With PW91, we obtain for cubic KNa3Br4 (Pm-3m) (remark: doubtful: it includes the strain energy of another functional's geometry) a mixing energy relative to NaBr and KBr in the Fm-3m structure of 31.52 meV atom⁻¹.